Calculated properties

r2SCAN gives aluminum replacing nickel at a Σ5 (210)[001] symmetrical tilt boundary in CsCl-structured NiAl (solute concentration per unit boundary area: 1.36 nm⁻²) (remark: not checked against measurements) a segregation energy at the most favourable site relative to the corresponding bulk NiAl site, negative if bound of -1.10 eV.